PBEsol ΔSCF on r²SCAN+rVV10 geometries predicts that a C atom (bonded to H and 2 C, and to Ru of the surface; one of 2 alike) of intact adsorbed NiCp2 on Ru(0001), with a quarter layer of O in hcp hollows (2×2) (coverage 0.99 per nm²) (remark: its lab check passed, but had no case like this; partly dissociated, with a bond stretched by over 18%) has a C 1s BE (vs. EF, one-point calibration to experiment) of 283.47 eV.
r²SCAN ΔSCF on r²SCAN+rVV10 geometries predicts that a C atom (in a molecule with no bond to the surface; bonded to 2 O and C) of intact adsorbed EtCOOH on α-cristobalite SiO₂(101) surface with 2.4 OSi(CH3)3 and 2.4 OH groups per nm² (adsorption density 0.61 nm⁻²) (remark: its lab check passed, but had no case like this; one of several forms of this termination; at best metastable, as a reacted form is lower; less sure, as electrons probably drifted into a level that the hole pulls down) has a C 1s binding energy (referenced to the vacuum level of the adsorbate-free surface, calibrated to one measured line) of 293.96 eV.
r²SCAN ΔSCF on r²SCAN+rVV10 geometries gives a C atom (in C2H5S; bonded to 3 H and C) of reacted EtSH (split into C2H5S (on Al) and H (on O)) on bare amorphous Al2O3 (coverage 0.90 per nm²) (remark: its lab check passed, but had no case like this; one small patch, and a learned potential made the glass; other products may be lower) a C 1s binding energy (referenced to the vacuum level of the adsorbate-free surface, calibrated to one measured line) of 289.77 eV.
HSE06 ΔSCF on r²SCAN+rVV10 geometries predicts that a C atom (in C2H8NSi; bonded to 3 H and N; one of 2 alike) of reacted SiH3(NMe2) (split into C2H8NSi (on N and Si) and H (on Si)) on bare β-Si₃N₄ (0001) surface (adsorption density 0.67 nm⁻²) (remark: its lab check passed, but had no case like this; the surface is metastable, as it has a lower form; other products may be lower) has a C 1s binding energy (referenced to the vacuum level of the adsorbate-free surface, calibrated to one measured line) of 291.84 eV.
PBEsol ΔSCF on r²SCAN+rVV10 geometries gives a C atom (bonded to H and 2 C; one of 4 alike) of intact adsorbed benzotriazole on clean m-ZrO₂(1̄11) (adsorption density 0.75 nm⁻²) (remark: its lab check passed, but had no case like this) a C 1s binding energy (referenced to the vacuum level of the adsorbate-free surface, calibrated to one measured line) of 290.83 eV.
HSE06 ΔSCF on r²SCAN+rVV10 geometries gives a C atom (bonded to 3 H and Al; C-Al 1.97 Å; one of 2 alike) of intact adsorbed AlMe3 on (2×1)-reconstructed Si(100) surface with each dimer atom capped by one F (adsorption density 0.85 nm⁻²) (remark: its lab check passed, but had no case like this; at best metastable, as a reacted form is lower) a C 1s binding energy (referenced to the vacuum level of the adsorbate-free surface, calibrated to one measured line) of 288.25 eV.
HSE06 ΔSCF on r²SCAN+rVV10 geometries predicts that a C atom (in C6H15O3Si; bonded to 2 H, O and C; one of 3 alike) of reacted Si(OEt)4 (split into C6H15O3Si (on Hf and O) and C2H5O (on Hf)) on fluorinated monoclinic HfO₂(001) with 7.6 × 10¹⁴ bridging F atoms/cm² (adsorption density 0.95 nm⁻²) (remark: its lab check passed, but had no case like this; one of several forms of this termination; the surface is metastable, as it has a lower form; other products may be lower) has a C 1s binding energy (referenced to the vacuum level of the adsorbate-free surface, calibrated to one measured line) of 292.25 eV.
r²SCAN ΔSCF on r²SCAN+rVV10 geometries predicts that a C atom (in C7H12HfNO; bonded to H, 2 C and Hf; one of 5 alike) of the adsorbed product of the step O-Hf(C5H5)(NMe2)2* + H2O → O-Hf(C5H5)(NMe2)(OH)* + HNMe2 (earlier: HfCp(NMe2)3 binds at O-H and loses NMe2 as HNMe2) on hydroxylated (0001) surface of hexagonal La₂O₃ with 10.0 OH groups per nm² (adsorption density 0.83 nm⁻²) (remark: its lab check passed, but had no case like this; one of several forms of this termination; the surface is metastable, as it has a lower form; the product may have lower forms; a little less sure, as it converged slowly) has a C 1s binding energy (referenced to the vacuum level of the adsorbate-free surface, calibrated to one measured line) of 288.39 eV.
PBEsol ΔSCF on r²SCAN+rVV10 geometries predicts that a C atom (in C2H6N; bonded to 3 H and N; one of 2 alike) of the adsorbed product of the step W(NtBu)2(NMe2)2 → W(NtBu)2(NMe2)* + NMe2* on pristine TiN(100) (adsorption density 0.86 nm⁻²) (remark: its lab check passed, but had no case like this; the product may have lower forms; the hole is probably overscreened in this small cell) has a C 1s BE (vs. EF, one-point calibration to experiment) of 285.75 eV.
r²SCAN ΔSCF on r²SCAN+rVV10 geometries predicts that a C atom (bonded to 3 H and C; one of 2 alike) of intact adsorbed iPrOH on pristine GaAs(110) (adsorption density 0.74 nm⁻²) (remark: its lab check passed, but had no case like this) has a C 1s binding energy (referenced to the vacuum level of the adsorbate-free surface, calibrated to one measured line) of 290.24 eV.
r²SCAN ΔSCF on r²SCAN+rVV10 geometries predicts that a C atom (bonded to H and 2 C, and to Si of the surface; one of 2 alike) of intact adsorbed CoCp(CO)2 on NiSi(010) (clean surface, Pnma indexing, b = shortest axis) (adsorption density 0.89 nm⁻²) (remark: its lab check passed, but had no case like this; the thin slab distorts; the surface is metastable, as it has a lower form; partly dissociated, with a bond stretched by over 18%) has a C 1s BE (vs. EF, one-point calibration to experiment) of 283.80 eV.
PBEsol ΔSCF on r²SCAN+rVV10 geometries gives a C atom (in C2H5; bonded to 2 H and C, and to 3 Ta of the surface) of reacted EtSH (split into C2H5 (on Ta), S (on Ta) and H (on Ta)) on bare θ-TaN(0001), ending in Ta (adsorption density 1.12 nm⁻²) (remark: its lab check passed, but had no case like this; the surface is metastable, as it has a lower form; other products may be lower) a C 1s BE (vs. EF, one-point calibration to experiment) of 284.88 eV.
r²SCAN ΔSCF on r²SCAN+rVV10 geometries gives a C atom (in C2H6Al; bonded to 3 H and Al; one of 2 alike) of the adsorbed product of the step O-H* + AlMe3 → O-AlMe2* + CH4 on GaN(0001), with OH on three in four of the top Ga atoms and H2O on the rest (coverage 0.95 per nm²) (remark: its lab check passed, but had no case like this; the slab has an unscreened polarization field; the surface is metastable, as it has a lower form; the slab's own field lowers the top's lines by roughly 0.2 eV against the substrate's; the product may have lower forms) a C 1s binding energy (referenced to the vacuum level of the adsorbate-free surface, calibrated to one measured line) of 287.89 eV.